Simulation summary

[ωB97X-D3(BJ)] the transition state of the gas-phase abstraction Al(C2H5)3 + O → Al(C2H4)(C2H5)2 + OH, triplet path: breaking C–H bond length = 1.31 angstrom, MBO(C–H) for the breaking bond = 0.55, length of the forming O–H bond = 1.20 angstrom, BO_Mayer(O–H) of the forming bond = 0.44
[rev-vdW-DF2] clean (110) facet of NiAl, ordered monolayer of the phosphonic acid C8H19O3P (R-PO(OH)2 → RPO3* + H2, R = octyl), 4.33 molecules per square nanometre, with 1 in the computational cell (remark: this kind of calculation missed its lab check; such tilts were far too large): tail tilt angle θ from the surface normal = 41 deg
[r2SCAN ΔSCF] a-In–Ga–Zn–O with cation ratio In:Ga:Zn = 1:1:2, Ga atom (with a share of the trapped electrons; neighbours O at 1.84, 1.98 and 1.98 Å; nearest metal Ga at 2.48 Å; 1.42 Å from the defect) at an O vacancy with one H 2.1 Å away (charge -1; as H on metal; the missing O was bonded to 2 Ga and 1 Zn; the metals nearest to the vacant site are Ga at 1.4 Å, Ga at 1.4 Å, Zn at 2.1 Å, In at 3.1 Å and Zn at 3.1 Å) (remark: not checked against measurements; a learned potential made the glass; metals trap two of the electrons, and in HSE06 such forms are almost never as stable as charge +1; without the cell's charged background, about 0.2 eV higher per unit of positive charge): Ga 2p core-level shift (CLS) from the mean Ga binding energy in the pristine film = -0.24 eV
[PBE0-D3(BJ)//ωB97X-D3(BJ)] gas-phase ion-pair formation e⁻ + Sc(NH2)(OEt)2 → Sc(NH2)(OEt)⁺ + OEt⁻ + e⁻ (remark: not checked against measurements): 0 K thermochemical threshold energy = 8.96 eV
[r²SCAN] HfZrO₄ in Pc, H–La defect pair (Hᵢ–La(Hf)), polar orthorhombic phase, Hf and Zr in alternate (001) planes, charge -2, C1 symmetry, local vibrational mode: the 3rd highest of 3: change in harmonic wavenumber upon deuteration at the defect's H site = -293.5 1/cm, harmonic frequency ratio r = ω(H)/ω(D) for deuterium substitution of the defect's hydrogen = 1.347, ¹⁶O → ¹⁸O isotope shift of the harmonic frequency for an O atom 2.22 Å from the defect H atom = -1.8 1/cm
[LAK on r2SCAN geometries] amorphous ternary oxide containing indium and zinc in a mole ratio of 5 to 1, O atom (bonded to 3 In and 1 Zn; 3.02 Å from the defect) at an O vacancy holding one H (charge +1; as H on metal; the missing O was bonded to 2 In and 1 Zn; nearest metals Zn at 1.9 Å, In at 2.2 Å, In at 2.6 Å, Zn at 2.7 Å and In at 3.3 Å) (remark: such values missed their lab check; a learned potential made the glass; includes a lasting rearrangement of the glass): C_Q (e²qQ/h) of ¹⁷O = 2.60 MHz
[TASK] N-for-Si substitution at a Si dangling bond with three C back-bonds near the SiO₂/4H-SiC(11-20) interface, Δz = 0.8 Å into 4H-SiC from interface 2 (remark: one site in one model; the same calculation in HSE06 missed its lab check): +1/0 trap level above the valence band edge of 4H-SiC = 0.71 eV, 0/-2 trap level above the valence band edge of 4H-SiC = 2.85 eV
[PBEsol ΔSCF on r2SCAN+rVV10 geometries] bare (100) face of TiN, F atom (bonded to Ti of the surface) of reacted hexafluorobutadiene (split into C4F5 (on Ti) and F (on Ti)), coverage 0.86 × 10¹⁴ cm⁻² (remark: not checked against measurements; other products may be lower): ΔE_B(F 1s) + Φ(adsorbate-free surface), relative to gaseous C₄F₆ F bonded to C at 1.35 Å = -6.92 eV
[HSE06 ΔSCF] ZrO₂/SiO₂ bilayer on (001) silicon, O atom (bonded to 1 Si at 1.61 Å and 1 Zr at 2.05 Å with an angle of 95°; 2.1 Å from the defect's centre; 2.4 Å into the amorphous SiO2 from the SiO2/ZrO2 interface nearest the channel's upper face) at interstitial H (charge -1; 2.8 Å into the amorphous SiO2 from the Si/SiO2 interface at the channel's upper face) in a stack (remark: atoms' shifts narrowly missed their lab check; one small model of the interface; atoms move off their sites): O 1s core-level shift relative to the mean binding energy inside the defect-free amorphous SiO₂ on the channel's upper face = -2.26 eV
[GGA-PBEsol] a-SiO₂ terminated by OH at an areal density of 4.1 nm⁻², band of the antisymmetric Si-O stretch of OH bonded to Si (mixed with the bend of OH bonded to Si; one mode per cell) at the reacting site before the step O-H* + (O)2Hf(C5H5)(NMe2)* → (O)3Hf(C5H5)* + HNMe2 (earlier: HfCp(NMe2)3 binds at O-H and loses NMe2 as HNMe2, then the grafted group loses NMe2 as HNMe2 to another O-H), lateral cell size 1.5 nm² (remark: one small patch, and a learned potential made the glass): bond length averaged over the stretching bonds = 1.614 angstrom
[r2SCAN + harmonic transition-state theory] a regular Si-O bond near the interface of orthorhombic Hf0.5Zr0.5O2(100) on amorphous SiO2, 0.6 Å into the amorphous SiO2 from interface 1, total charge 0, reaction: Si-O + HCl → Si-Cl + H-O (remark: one path at one site in one model; only H's modes are counted, with one too many at the saddle; no tunnelling; not checked against measurements): factor by which the forward reaction is faster with hydrogen than with deuterium at 125 °C = 0.5, factor by which the forward reaction is faster with hydrogen than with deuterium at 400 °C = 0.7, reverse-rate isotope ratio, H over D, at T = 125 °C = 1.1, reverse-rate isotope ratio, H over D, at T = 400 °C = 1.1
[HSE06 on r2SCAN geometries] a-In–Ga–Zn–O with cation ratio In:Ga:Zn = 1:4:1, Zn atom (bonded to 5 O and 1 H; to 5 O without the defect; 1.86 Å from the defect) at an O vacancy holding two H (charge 0; as two H on metals; the missing O was bonded to 3 Ga and 1 Zn; nearest metals Ga at 1.7 Å, Ga at 2.0 Å, Ga at 2.4 Å, Zn at 2.7 Å and Ga at 3.5 Å) (remark: such values missed their lab check; a learned potential made the glass): nuclear quadrupole coupling constant C_Q of ⁶⁷Zn = -30.2 MHz
[r2SCAN + a Boltzmann size-effect model] Lu₂Ni₂In in Cmmm, (010) top surface, in-plane current perpendicular to [001], single crystal, fully diffuse surfaces, setting with a < b (remark: not checked against measurements; its bulk resistivity comes from a calculation that missed its lab check): 295 K resistivity of a 5 nm-thick film = 14.6 μΩ cm, 295 K resistivity of a 10 nm-thick film = 12.3 μΩ cm, 295 K resistivity of a 20 nm-thick film = 11.2 μΩ cm
[HSE06] CdTe, Mo-for-Cd substitution, μ_tot(q = +1) = 3 μB, μ_tot(q = 0) = 4 μB (remark: such energies were too low in their lab check): classical (Franck-Condon) emission energy for radiative electron capture at charge +1 = 0.33 eV, vertical optical ionization energy, electron to the conduction band, initial charge state 0 = 0.94 eV, classical (Franck-Condon) emission energy for radiative hole capture at charge 0 = 0.57 eV, Franck-Condon photoionization energy for hole release from charge +1 = 1.18 eV
[optB88-vdW//rev-vdW-DF2] RuO₄ adsorbate on Al-terminated RuAl(100) bearing 16.7 H atoms nm⁻², simulation cell of 1.07 nm² in the surface plane (remark: the same calculation in rev-vdW-DF2 missed its lab check on clean surfaces; the surface itself rearranges; the layer rearranges into a higher form than its reference, and a lower one may exist): adsorption energy ΔE_ads (exothermic negative) = -7.69 eV, weakening of adsorption relative to the clean surface (positive if weaker) = 0.65 eV
[collision-limit rate theory on r2SCAN-D4//ωB97X-D3(BJ)] gas-phase protolysis Cu(acac)2 + H2O2 → Cu(acac)(OOH) + Hacac, Hacac: acetylacetone (enol), acac: acetylacetonate (remark: the same calculation in ωB97M-V missed its lab check on rates; no saddle was found, and the real rate may be far lower): upper bound on log10 k_HPL at 100 °C (k in cm³/molecule/s) = -17.3, upper bound on log10 k_HPL at 200 °C (k in cm³/molecule/s) = -15.2, upper bound on log10 k_HPL at 300 °C (k in cm³/molecule/s) = -13.8, upper bound on log10 k_HPL at 400 °C (k in cm³/molecule/s) = -12.8
[r²SCAN] amorphous ternary oxide containing indium and gallium in a mole ratio of 3 to 1, In atom (bonded to 5 O; 2.92 Å from the defect) at an O vacancy holding two H (charge +2; as one H on metal and a hydroxyl; the missing O was bonded to 3 In and 1 Ga; nearest metals In at 2.1 Å, Ga at 2.2 Å, In at 2.2 Å, In at 2.5 Å and In at 3.4 Å) (remark: not checked against measurements; a learned potential made the glass; without the cell's charged background, about 0.2 eV higher per unit of positive charge; with the core hole its sign may differ): initial-state contribution to the In 1s binding energy shift from the average over In atoms in the defect-free film = 0.37 eV, In 1s binding energy shift in the initial-state approximation, relative to the same atom without the defect = 0.12 eV
[r²SCAN] NiSi₂ in Fm-3m, vacancy-mediated Si self-diffusion, host-atom diffusion (remark: not checked against measurements; an upper bound; activation energies built on it missed their lab check): barrier to long-range 3D migration = 1.38 eV
[ωB97X-D3(BJ)] reactant complex of the gas-phase reaction Mo(N(CH3)2)4 + C6H5OH → Mo(OC6H5)(N(CH3)2)3 + HN(CH3)2, singlet; second reactant: a molecular model of a phenolic hydroxyl; surface modeled: an oxidised carbon mask, or a resist: ΔS(298 K, 1 bar) relative to separated reactants = -163.0 J/(mol K), Hirshfeld charge of the first reactant fragment = 0.09 e
[BEEF-vdW on rescaled rev-vdW-DF2 geometries] Nb in place of one Rh atom in the top plane of the stepped Rh(211) surface (remark: the same calculation in rev-vdW-DF2 missed its lab check on pure metals): Nb-for-Rh substitution energy vs. solid niobium and rhodium = -1.18 eV, energy of the impurity at this site relative to the same kind of site 4.5 Å deep (negative means more stable here) = 0.49 eV
[HSE06] CaF2 in Fm-3m, interstitial Ge, in the lowest form on its migration path (remark: depends on the cell's size; not checked against measurements): V_rel (q = +2, E_F = VBM) = 23.9 Å^3, relaxation volume in charge state +2 with the Fermi level at the conduction band minimum = 48.3 Å^3
[HSE06-D3//r2SCAN+rVV10] WCl5 adsorbed on bare rutile TiO2(110), coverage 0.87 per nm², reacted: split into WCl3 (on O and Ti) and 2 × Cl (on Ti), 2 W-Cl bonds opened (remark: not checked against measurements; depends on the slab's thickness; other products may be lower): E_ads for reactive adsorption from the gas phase (negative if exothermic) = -3.59 eV
[GGA-PBEsol] single carbon atom on the (110) face of aluminum (remark: not checked against measurements): adatom adsorption energy E_ads (gas-phase atom as zero, negative if bound) = -7.300 eV
[LC-ωPBE-D3(BJ)/SMD//B3LYP-D4 with no outer waters] aqueous conversion of [Pb(C2H5O7P2)(H2O)3]⁻ (roughly square pyramidal, singlet, ligand bound by 2 phosphoryl O, protonated at alcohol O and phosphoryl O) to [Pb(C2H5O7P2)(H2O)]⁻ (seesaw, singlet, ligand bound by 3 phosphoryl O, protonated at alcohol O and phosphoryl O), balanced by liquid water; ligand, in any protonation state: 1-hydroxyethane-1,1-diphosphonate (remark: not checked against measurements): standard Gibbs free energy change at 25 °C = -33.4 kJ/mol